## restructured bare β-Ga2O3(010) surface, recoil ejection of O from the surface, kick 50° from the outward normal at a random open azimuth to the O atom, which has 2 O-Ga bonds to the surface and is outermost, 1.37 nm² cell at 0 K, one trajectory after a recoil of 9.368 eV
r2SCAN molecular dynamics results
peak restoring force on O: 2.04 eV/Å
outward normal displacement of O at peak force: 1.20 Å
θ_exit (from the surface normal, as the O comes clear): 68 degrees
lateral kinetic energy of the O atom as it clears the surface: 1.71 eV
Ek(slab) when the O gets clear of the surface: 0.69 eV
largest displacement of any substrate atom when the oxygen atom breaks free of the surface: 0.58 Å

## bare Si(001)-2×1, band of the Si-Ge stretch of GeH3 bonded to Si (mixed with the motion of the slab's own bonds; one mode per cell) at the reacting site after the step GeH4(g) → GeH3* + H* (at the two atoms of one dimer (bare Si and bare Sn)), 2.4 nm² cell
DFT-PBEsol results
remark: not checked against measurements; the product may have lower forms; less sure, as it couples to atoms that were held
IR intensity per cell with the field normal to the surface: 0.3 km/mol